{"formula": "4H-SiC (P63mc) at a substitutional Be doping level of 7.6×10²⁰/cm³ (1.56% of C lattice sites)", "case": "periodically repeated neutral dopants, k site coordinated by 4 Si, r2SCAN lattice constants of the pristine host, site symmetry 3m, no SOC", "xc": "LAK on r2SCAN geometries", "remark": "not checked against measurements; another form is close in energy, and other methods may prefer it", "doping-induced shift of the lowest sublevel of the split E_c (minority spin, ↓) [eV]": 0.016, "spectral weight of the lowest minority-spin CBM-derived level [%]": 60, "doping-induced conduction-band-edge shift ΔE_c for the second-lowest split component (minority spin) [eV]": 0.161, "spectral weight of the next-to-lowest minority-spin level formed by the splitting of the bottom of the conduction band [%]": 31}
{"formula": "SrTiO3 in the cubic Pm-3m structure with 12.5% of the Ti atoms replaced by Nb (2.1×10²¹ cm⁻³)", "case": "neutral dopants in a periodic supercell, undoped r2SCAN lattice parameters, without SOC", "xc": "HSE06 on r2SCAN geometries", "remark": "not checked against measurements; forms that distort the whole host were lower", "doping-induced shift of the lowest sublevel of the split E_c (minority spin, ↓) [eV]": -0.099, "spectral weight of the lowest minority-spin CBM-derived level [%]": 78, "doping-induced conduction-band-edge shift ΔE_c for the second-lowest split component (minority spin) [eV]": 0.293, "spectral weight of the next-to-lowest minority-spin level formed by the splitting of the bottom of the conduction band [%]": 21}
{"formula": "InSb (F-43m) with Si on 3.12% of the In sites (4.5×10²⁰ cm⁻³)", "case": "periodic array of neutral dopants, at the undoped r2SCAN+rVV10 lattice, no spin-orbit coupling", "xc": "LAK on r2SCAN geometries", "remark": "not checked against measurements", "ΔE_C on doping, lowest sublevel of the split edge [eV]": -0.170, "spectral weight of the lowest sublevel of the split CBM [%]": 86, "doping-induced energy shift of the second level from the bottom of the split CB edge manifold [eV]": 0.416, "unfolded spectral weight of the second-lowest component of the split conduction band minimum [%]": 11}
{"formula": "SrTiO3 in the cubic Pm-3m structure with 6.25% of the Ti atoms replaced by Hf (1.0×10²¹ cm⁻³)", "case": "neutral dopants in a periodic supercell, undoped r2SCAN lattice parameters, without SOC", "xc": "LAK on r2SCAN geometries", "remark": "not checked against measurements; forms that distort the whole host were lower", "ΔE_C on doping, lowest sublevel of the split edge [eV]": 0.041, "spectral weight of the lowest sublevel of the split CBM [%]": 86, "doping-induced energy shift of the second level from the bottom of the split CB edge manifold [eV]": 0.272, "unfolded spectral weight of the second-lowest component of the split conduction band minimum [%]": 13}
{"formula": "Zn2SnO4 (P4122) with W on 12.5% of the Sn sites (1.5×10²¹ cm⁻³)", "case": "periodic array of neutral dopants, at the undoped r2SCAN lattice, no spin-orbit coupling", "xc": "LAK on r2SCAN geometries", "remark": "not checked against measurements; dopant states pin the Fermi level, so the carrier count is an estimate", "energy shift upon doping of the lowest majority-spin level of the split conduction band minimum [eV]": 0.073, "spectral weight of the lowest sublevel of the split conduction band edge (majority spin) [%]": 74, "energy change from undoped to doped crystal for the second-lowest majority-spin sublevel of the conduction band minimum [eV]": 0.216, "spectral weight of the second-lowest component of the split conduction band edge, spin majority [%]": 22}
{"formula": "Mg-doped 4H-SiC (P6₃mc, 1.3×10²¹ cm⁻³, 2.78% of C sites substituted)", "case": "periodic array of neutral dopants, site beside 4 Si (quasi-cubic), at the undoped r2SCAN lattice, site symmetry 1, no spin-orbit coupling", "xc": "TASK on r2SCAN geometries", "remark": "not checked against measurements; another form is close in energy, and other methods may prefer it", "ΔE_C on doping, lowest sublevel of the split edge [eV]": -1.117, "spectral weight of the lowest sublevel of the split CBM [%]": 15, "doping-induced energy shift of the second level from the bottom of the split CB edge manifold [eV]": -0.109, "unfolded spectral weight of the second-lowest component of the split conduction band minimum [%]": 9, "shift of the third-lowest component of the split CBM relative to the undoped CBM [eV]": 0.036, "spectral weight of the third-lowest split conduction-band-edge level [%]": 51}
{"formula": "Be-doped 4H-SiC (P6₃mc, 1.3×10²¹ cm⁻³, 2.78% of C sites substituted)", "case": "periodically repeated neutral dopants, k site coordinated by 4 Si, r2SCAN lattice constants of the pristine host, site symmetry 3m, no SOC", "xc": "LAK on r2SCAN geometries", "remark": "not checked against measurements; another form is close in energy, and other methods may prefer it", "doping-induced shift of the lowest sublevel of the split E_c (minority spin, ↓) [eV]": 0.086, "spectral weight of the lowest minority-spin CBM-derived level [%]": 62, "doping-induced conduction-band-edge shift ΔE_c for the second-lowest split component (minority spin) [eV]": 0.260, "spectral weight of the next-to-lowest minority-spin level formed by the splitting of the bottom of the conduction band [%]": 33}
{"formula": "tantalum-doped rutile GeO2 (P42/mnm), 4.17% Ge-site substitution, 1.5×10²¹ cm⁻³", "case": "neutral dopants in a periodic supercell, undoped r2SCAN lattice parameters, without SOC", "xc": "LAK on r2SCAN geometries", "remark": "not checked against measurements; the conduction band edge is ill-defined", "energy shift upon doping of the lowest majority-spin level of the split conduction band minimum [eV]": 0.131, "spectral weight of the lowest sublevel of the split conduction band edge (majority spin) [%]": 53, "energy change from undoped to doped crystal for the second-lowest majority-spin sublevel of the conduction band minimum [eV]": 0.251, "spectral weight of the second-lowest component of the split conduction band edge, spin majority [%]": 42}
{"formula": "In-doped CdTe (F-43m, 9.0×10²⁰ cm⁻³, 6.25% of Cd sites substituted)", "case": "neutral dopants in a periodic supercell, lattice constants fixed at the undoped r2SCAN+rVV10 values, without SOC", "xc": "r2SCAN", "remark": "not checked against measurements; its carriers are neither clearly free nor bound", "energy shift upon doping of the lowest majority-spin level of the split conduction band minimum [eV]": -0.263, "spectral weight of the lowest sublevel of the split conduction band edge (majority spin) [%]": 85, "energy change from undoped to doped crystal for the second-lowest majority-spin sublevel of the conduction band minimum [eV]": 0.785, "spectral weight of the second-lowest component of the split conduction band edge, spin majority [%]": 14}
{"formula": "Cl-doped ZnTe (F-43m, 5.6×10²⁰ cm⁻³, 3.12% of Te sites substituted)", "case": "neutral dopants in a periodic supercell, lattice constants fixed at the undoped r2SCAN+rVV10 values, without SOC", "xc": "HSE06 on r2SCAN geometries", "remark": "not checked against measurements; its carriers are neither clearly free nor bound; the conduction band edge is ill-defined", "ΔE_C on doping, lowest sublevel of the split edge [eV]": -0.351, "spectral weight of the lowest sublevel of the split CBM [%]": 64, "doping-induced energy shift of the second level from the bottom of the split CB edge manifold [eV]": 0.201, "unfolded spectral weight of the second-lowest component of the split conduction band minimum [%]": 32}
{"formula": "InAlP2:S (space group P-4m2) with S substituting 6.25% of P, [S_P] = 1.4×10²¹ cm⁻³", "case": "ordered alloy, periodic dopants in charge state q = 0, undoped lattice parameters from r2SCAN, w/o SOC", "xc": "TASK on r2SCAN geometries", "remark": "not checked against measurements", "ΔE_C on doping, lowest sublevel of the split edge [eV]": -0.271, "spectral weight of the lowest sublevel of the split CBM [%]": 41, "doping-induced energy shift of the second level from the bottom of the split CB edge manifold [eV]": 0.027, "unfolded spectral weight of the second-lowest component of the split conduction band minimum [%]": 50}
{"formula": "2H-MoSe2 (P63/mmc) with Cl on 2.08% of the Se sites (6.7×10²⁰ cm⁻³)", "case": "bulk layered crystal, periodic array of neutral dopants, at the undoped r2SCAN+rVV10 lattice, site symmetry 3m, no spin-orbit coupling", "xc": "LAK on r2SCAN+rVV10 geometries", "remark": "not checked against measurements; another form is close in energy, and other methods may prefer it; its carriers are neither clearly free nor bound; the conduction band edge is ill-defined", "energy shift upon doping of the lowest majority-spin level of the split conduction band minimum [eV]": -0.216, "spectral weight of the lowest sublevel of the split conduction band edge (majority spin) [%]": 24, "energy change from undoped to doped crystal for the second-lowest majority-spin sublevel of the conduction band minimum [eV]": -0.052, "spectral weight of the second-lowest component of the split conduction band edge, spin majority [%]": 17, "change on doping of the energy of the third-lowest level split off the conduction band edge, majority-spin channel [eV]": -0.006, "SW of the third-lowest conduction-band-edge sublevel, majority spin [%]": 46}